Computed values

According to GGA-PBEsol, Ni<sub>4</sub>YB (P6/mmm, no. 191) (+1% biaxial strain in the (0001) plane, other dimensions held) has an electronic DOS in a window of about ±0.4 eV centered on the Fermi energy of 0.598 states/eV per atom, an E<sub>strain</sub> of 2.778 meV/atom and a mean in-plane stress (negative in compression) of 3.753 GPa.
According to MGGAC, C<sub>2</sub>BrNO (P-1, no. 2) (on the lattice of C2ClNO) (remark: doubtful) has a hole eff. mass (directional harmonic avg.) of 3.172 mₑ.
At the HSE06 level, PtCu5 (P2/m) shows an electronic DOS in a window of about ±0.2 eV centered on the Fermi energy of 0.217 states/eV per atom, a Hill-averaged shear modulus G<sub>H</sub> of 52.12 GPa, an aggregate Young's modulus Y (VRH) of 140.1 GPa, a Hill-averaged Poisson ratio of 0.344, a polycrystalline P-wave velocity of 4.416 km/s and a v<sub>t</sub> (polycrystal) of 2.152 km/s.
According to GGA-PBEsol, MnZnF4 (Pnc2) (remark: not the ground state; doubtful) has a hole eff. mass (directional harmonic avg.) of 3.276 mₑ.